* Tm6Ni3Zn2 [I4/mmm]: r²SCAN formation energy from the elements -0.38 eV per atom
* Pr2CoRu3Si4 [P-4m2]: r²SCAN formation energy from the elements -0.85 eV per atom